DFT results

monoclinic hafnia, H in an interstitial position neighboring In substituting for Hf (H_{i}–In_{Hf}), charge 0, C1 symmetry, local vibrational mode: the highest of 2, mainly a stretch of O-H
functional: HSE06 at r²SCAN's lattice
harmonic wavenumber: 3642 cm-1

an isolated pair of neutral In and Cs atoms, lowest electronic state found, relative to the separate atoms
functional: scalar-relativistic MP2
remark: not checked against measurements
interaction energy (1 Å apart): 312.1 eV
interaction energy (1.1 Å apart): 202.8 eV
interaction energy (1.2 Å apart): 135.1 eV
interaction energy (1.3 Å apart): 92.20 eV
interaction energy (1.4 Å apart): 64.16 eV
interaction energy (1.5 Å apart): 45.26 eV

W single atom on free-standing 1L 1H-MoS2 with an opposite-face S divacancy at minimum separation, at 6% biaxial tensile strain
functional: HSE06+rVV10 on r²SCAN+rVV10 geometries
remark: the same calculation in r2SCAN+rVV10 missed its lab check
binding energy (at its deepest site, against the free atom, positive if bound): 7.61 eV
energy relative to the free atom (at the transition state for passing through): -6.35 eV
energy relative to an adatom on the pristine sheet (at its deepest site): -1.63 eV
energy relative to an adatom on the pristine sheet (at the transition state for passing through): -0.37 eV

bare Ru(0001) slab, reaction MoO2Cl2 → MoO2Cl* + Cl* at a full inhibitor layer of butanal (bound by butanal → C4H7O* + ½ H2; 3.8 per nm²), less one molecule per cell,, simulation cell cross-section 1.57 nm²
functional: rev-vdW-DF2//r²SCAN+rVV10
remark: not checked against measurements; the inhibitors move aside, over an unknown barrier
reaction energy (from the separated reactants to the adsorbed products): -2.53 eV

β-gallium(III) oxide [C2/m], Au substituting for Ga (Au_{Ga}), global-minimum configuration found for each charge state
functional: r²SCAN
remark: not checked against measurements
transition level above valence band (+2/+1): 0.67 eV
pressure coefficient of the transition level's height above the valence band (+2/+1): 11 meV/GPa
pressure coefficient of the transition level's depth below the conduction band (+2/+1): 34 meV/GPa

amorphous mixed oxide of indium, gallium and zinc in the atomic proportions 3:2:1, O atom (bonded to 2 In and 1 Ga; 3.19 Å from the defect) at an O vacancy holding one H (charge +1; as H on metal; the missing O was bonded to 3 In and 1 Ga; nearest metals In at 1.9 Å, In at 2.2 Å, In at 2.6 Å, Ga at 2.7 Å and In at 3.8 Å)
functional: HSE06 on r²SCAN geometries
remark: such values missed their lab check; a learned potential made the glass
quadrupole coupling C_Q of ¹⁷O: 5.64 MHz

Si(CH3)3(OH) adsorbed on the Mo (110) facet
functional: r²SCAN+rVV10//rev-vdW-DF2
remark: the same calculation in rev-vdW-DF2 missed its lab check on binding energies
harmonic free energy of adsorption at 10 Pa (200 °C): 0.10 eV
harmonic free energy of adsorption at 10 Pa (300 °C): 0.35 eV
harmonic free energy of adsorption at 10 Pa (400 °C): 0.59 eV

reaction TaCl5(g) + 9/2 Si2H6(g) → TaSi2(s) + 5/2 SiCl2(g) + 9/2 H2(g) + 9/2 SiH4(g)
functional: RPBE//rev-vdW-DF2
remark: this method missed its lab check, putting depositions too far uphill
electronic reaction energy: 1.65 eV
reaction free energy with each gas at 1 bar (200 °C): -1.94 eV
reaction free energy with each gas at 1 bar (300 °C): -2.60 eV
reaction free energy with each gas at 1 bar (400 °C): -3.27 eV

alpha-quartz SiO2 [P3221], Sc on Si's site, charge 0, spin 1/2, about C1 symmetry, nucleus: Si with 4 O at 1.60 to 1.63 Å, 3.47 Å from the atom with the most spin
functional: HSE06
remark: HSE06, which gave the structure, may spread the hole too far
net spin on the atom (in its Voronoi cell): 0.000 electrons
net p spin on the atom (in its PAW sphere): -0.001 electrons

bare Si(100), with buckled dimers (p(2×2)), band of the symmetric N-C stretch of CH3 bonded to N (mixed with the rock of CH3 bonded to N; Si-N stretch of N bonded to two C and Si; one mode per cell) at the reacting site after the step SiMe3(NMe2) → SiMe3* + NMe2*, 1.2 nm² cell
functional: PBEsol
remark: the product may have lower forms
harmonic wavenumber: 982 cm-1

free-standing (0001) film of 5 cation layers cut from layered hexagonal (P63/mmc) GaN, indices based on a 3.3 × 3.3 × 4.7 Å unit cell, bare surfaces
functional: one-shot HSE06 on r²SCAN+rVV10 orbitals and geometries
remark: not checked against measurements; the k-mesh can miss a band edge
electron affinity (from the bulk band edge, mean of both faces): 2.83 eV

Y,Nb-codoped polar orthorhombic ZrO2 (Pca2₁) with 12.5% Y and 12.5% Nb on the cation sites, zero stress, one Zr24Y4Nb4O64 special quasirandom structure (SQS)
functional: PBEsol
mean static permittivity (at fixed strain): 28.8
static permittivity along the long axis a (at fixed strain): 24.2
static permittivity along b (at fixed strain): 31.6
static permittivity along the polar axis c (at fixed strain): 30.6

lone Ni ad-atom directly on NiAl(110), with no layer in between
functional: rev-vdW-DF2
remark: the same calculation in r2SCAN+rVV10 missed its lab check on metal adatoms; the program warned about an electronic state
adsorption energy from the free atom (negative if bound): -3.883 eV

aqueous equilibrium [Cu(SO4)(H2O)3]⁻ ⇌ [Cu(SO4)(OH)]²⁻ + 2 H2O + H⁺, ligand, in any protonation state: sulfate
functional: PBE0-D3(BJ)/SMD//B3LYP-D4 with no outer waters and a literature proton hydration energy
remark: the same calculation in ωB97M-V/SMD missed its lab check; the method's mean absolute error on like measurements is 4.1 log units
pKa at 25 °C: 9.0

amorphous InGaZnO4 cooled from the melt at 270 K/ps, Zn atom (bonded to 4 O at 1.99 to 2.11 Å), melt-quench model no. 8, without defects
functional: r²SCAN with semicore states
remark: such values missed their lab check; a learned potential made the glass
quadrupole coupling C_Q of ⁶⁷Zn: 35.3 MHz

amorphous mixed oxide of indium, gallium and zinc in the atomic proportions 5:1:3, O atom (bonded to 1 Ga and 2 Zn at 1.85 to 1.95 Å), melt-quench model no. 1, without defects
functional: HSE06 on r²SCAN geometries
remark: such values missed their lab check; a learned potential made the glass
quadrupole coupling C_Q of ¹⁷O: 4.32 MHz

O2 adsorbed on the Rh(111) surface with 1.9 preadsorbed EtCp ligands per nm², cell cross-section 1.57 nm^2
functional: RPBE//rev-vdW-DF2
remark: the same calculation in rev-vdW-DF2 missed its lab check on clean surfaces
adsorption energy (negative if bound): -1.03 eV

gas-phase reaction BMe2(nPr) → BHMe2 + propene
functional: PBE0-D3(BJ)
remark: not checked against measurements
reaction enthalpy at 298 K: 138.1 kJ/mol
reaction entropy at 298 K and 1 bar: 165 J/(mol K)

interstitial H in a stack of monoclinic ZrO2(010) between TiN(001) electrodes, 9.2 Å from the electrode's outer plane at interface 2, in the monoclinic ZrO2, 9.2×10¹³ per cm²
functional: r²SCAN
remark: one site in one model; the defect moves or rebonds away from this site; the charge is unsure
charge state at the electrode's Fermi level: -1 e

aqueous conversion of [Cu(C5H7O2)(H2O)4]⁺ (octahedral, doublet, ligand bound by 2 carbonyl O) to [Cu(C5H7O2)(H2O)3]⁺ (square pyramidal, doublet, ligand bound by 2 carbonyl O), balanced by liquid water; ligand, in any protonation state: acetylacetonate
functional: LC-ωPBE-D3(BJ)/SMD//B3LYP-D4 with no outer waters
remark: not checked against measurements
standard Gibbs energy change at 25 °C: -8.0 kJ/mol

second transition state in the aqueous cleavage of the Si-O bond of SiF3-OSiH3 (a cluster model of SiO2) by two HF, 3 further explicit waters, etchant at 1 mol/L, its parts already together, associative path; at this point: Si-F forms and 2 H transfers
functional: ωB97M-V/SMD//B3LYP-D4
Si-O Wiberg bond order (bond to the leaving group): 0.53
intrinsic atomic orbital charge on the central Si: 2.00 e
intrinsic atomic orbital charge on the leaving O: -0.97 e
Si-F Wiberg bond order (forming bond): 0.29

alpha-silicon nitride, Al in an interstitial position (Al_{i})
functional: DD-RSH-CAM
remark: the guest may have taken a host atom's site
distance from the Al atom to its nearest neighbour, N (charge +1): 1.80 Å
distance from the Al atom to its nearest neighbour, N (charge 0): 1.81 Å
distance from the Al atom to its nearest neighbour, N (charge -1): 1.81 Å

layered Y-doped Pca2₁ HfO2, Y on 6.25% of cation sites filling adjacent cation planes ⊥ b in turn, with compensating vacancies on 1.56% of O sites, unstressed, Hf30Y2O63 simulation cell, polarization switching of 32 f.u. along the lowest unconstrained path identified
functional: r²SCAN+rVV10
remark: not checked against measurements
switching barrier: 52.7 meV per formula unit

amorphous Al2O3 with 7.2 OH per nm², reaction Ru(tmm)(CO)3 → Ru(tmm)(CO)2* + CO (Ru(tmm)(CO)3 = tricarbonyl(trimethylenemethane)ruthenium) at a full inhibitor layer of acetic acid (bound by AcOH + OH* → C2H3O2* + H2O; 5.4 per nm²), less one molecule per cell,, 1.11 nm² cell, gas at 10 Pa
functional: transition-state theory on r²SCAN+rVV10
remark: not checked against measurements; from a constrained structure, not a true saddle; one patch of a glass that a learned potential made; the final products' energy is unknown; the reference layer relaxed to a lower form; the slab has a lower form; with estimated vibrations
log10 of the net rate per site in s⁻¹, ignoring competing reactions (150 °C): -33.6
log10 of the net rate per site in s⁻¹, ignoring competing reactions (250 °C): -27.3
log10 of the net rate per site in s⁻¹, ignoring competing reactions (350 °C): -22.9

gas-phase dissociative ionization e⁻ + Ga(EtCp)Me → GaMe⁺ + EtCp + 2 e⁻
functional: r²SCAN-D4//ωB97X-D3(BJ)
remark: not checked against measurements
thermochemical threshold energy at 0 K: 9.01 eV

Ga diffusion along the Σ7 (321)[-111] symmetric tilt grain boundary in fcc Al
functional: RPBE
remark: the same calculation in r2SCAN missed its lab check
activation energy including any defect formation (along [-111]): 0.77 eV
activation energy including any defect formation (along [1-45]): 0.77 eV

initially bare Ni(111), after adsorbing 14.4 H per nm², 0.62 nm² cell
functional: r²SCAN+rVV10
mean Bader charge before the modification (surface Ni bonded to 2 H of the added atoms): -0.04 e
mean Bader charge after the modification (surface Ni bonded to 2 H of the added atoms): 0.15 e
mean length of the intact back bonds to Ni before the modification (surface Ni bonded to 2 H of the added atoms): 2.445 Å
mean length of the intact back bonds to Ni after the modification (surface Ni bonded to 2 H of the added atoms): 2.448 Å

rock-salt magnesia, P substituting for O (P_{O}), charge +1, spin 1, about D3d symmetry, nucleus: Mg with 5 O at 1.93 to 2.15 Å and 1 P at 2.35 Å, 2.35 Å from the atom with the most spin, mean of 6 alike
functional: DD-PBE0 on HSE06 geometries
remark: the isotropic part lacks core polarization
isotropic ²⁵Mg hyperfine coupling a: -1.78 MHz
axial ²⁵Mg hyperfine coupling b (A∥ = a + 2b): -0.78 MHz

reaction FeO(OH)2(g) → Fe(OH)2(g) + O(g)
functional: CCSD(T)//ωB97X-D3(BJ)
remark: not checked against measurements; some of this molecule's thresholds have a large triples correction
bond dissociation energy at 0 K: 3.02 eV

RhSi [Pnma], (201) surface, outer planes as cut: Si/Rh/RhSi/RhSi at depths of 0.0/0.3/0.6/1.6 Å, axes: 5.6 × 3.1 × 6.4 Å
functional: r²SCAN+rVV10//rev-vdW-DF2
remark: not checked against measurements
surface energy: 2.83 J/m2

HfZrO4 [Pc], vacancy of Hf next to interstitial H, polar orthorhombic phase, Hf and Zr in alternate (001) planes, charge -1, atom: O with 1 H at 0.98 Å and 2 Zr at 2.09 to 2.17 Å, 1.0 Å from the defect
functional: PBEsol ΔSCF on r²SCAN geometries
remark: such values missed their lab check
core-level O 1s binding-energy shift (relative to the same site in the perfect crystal): 1.09 eV
core-level O 1s binding-energy shift (relative to the mean over O's sites in the perfect crystal): 0.87 eV

reaction of Ti(N(CH3)2)2Cl2* with AlH3* to form Ti(N(CH3)2)2Cl* and AlH3Cl* on Al-terminated Al3Ti(110)
functional: r²SCAN+rVV10//rev-vdW-DF2
remark: the same calculation in rev-vdW-DF2 missed its lab check
activation barrier from the separately adsorbed reactants: 0.72 eV